Calculated properties

r²SCAN gives half-Heusler LiNZn an electronic permittivity of 6.44, an ionic permittivity of 8.13, a refractive index of 2.54, a birefringence of 0.000, a reflectance below the gap of 0.189 and an electronic polarisability of 4.42 Å³ per formula unit.
HSE06 gives wurtzite-derived Mg2N3Sb an electronic permittivity of 4.74, a refractive index of 2.18, a birefringence of 0.089, a reflectance below the gap of 0.137 and an electronic polarisability of 10.7 Å³ per formula unit.
r²SCAN and r²SCAN+rVV10 gives orthorhombic Ba3BiP (Pnma, #62) an electronic permittivity of 7.93, an ionic permittivity of 10.5, a refractive index of 2.82, a birefringence of 0.109, a reflectance below the gap of 0.226 and an electronic polarisability of 36.0 Å³ per formula unit.
HSE06 predicts that tetragonal KMgP (P4/nmm, #129) has an electronic permittivity of 5.35, a refractive index of 2.31, a birefringence of 0.230, a reflectance below the gap of 0.157 and an electronic polarisability of 10.6 Å³ per formula unit.